First-principles data

Within HSE06, W3MoO12 (I4mm) (+2.4% uniaxial strain along [100], other dimensions held) is found to have a computed band gap of 1.41 eV. Within HSE06, Pt3Ag5 (Cmmm) is found to have a computed band gap of 0.00 eV. Within PBEsol+DMFT, Fe4PtPdNi2 (Cmmm) (at 5 GPa) is found to have a computed band gap of 0.00 eV. Cs2CuF4 (I4/mmm) was studied in HSE06 (remark: doubtful), where its computed band gap equals 3.12 eV. Within r2SCAN, RhPt5 (P4/mmm) is found to have a computed band gap of 0.00 eV. Within r²SCAN-L, TiIr4Cu (F-43m) is found to have a computed band gap of 0.00 eV. SrYAgSe3 (Cmcm) (+1% biaxial strain in the (100) plane) was studied in PBEsol, where its computed band gap equals 1.23 eV. Experimentally, unstrained TiSi (Pnma) has a band gap of 0 eV (metallic, no gap). Within PBEsol+DMFT, FeB-type TiSi (shear strain of +6.75% between the [001] and [010] directions) is found to have a computed band gap of 0.00 eV. Within M06-SX, HfIr5Al4 (P4/mmm) (+2.25% uniaxial strain along [001]) is found to have a computed band gap of 0.00 eV. Within revM06, As2O5 (P63/mmc) is found to have a computed band gap of 5.26 eV. IrCu4Ag (P3m1) was studied in WC, where its computed band gap equals 0.00 eV. Within HSE06, MnSn3O8 (R-3m) (constrained to the MnPt3O8 lattice) is found to have a computed band gap of 2.88 eV. HfZrVS6 (P312) was studied in PBEsol+DMFT, where its computed band gap equals 0.00 eV. RuAg2Cu3 (P3m1) ((0001)-plane biaxial strain: +1.2%) was studied in r2SCAN, where its computed band gap equals 0.00 eV. PtB (I4/mmm) was studied in HSE06, where its computed band gap equals 0.00 eV. Al5GaN5As (P1) (under biaxial strain of +2.4% in the (001) plane, other dimensions fixed) was studied in DD-PBE0, where its computed band gap equals 1.86 eV.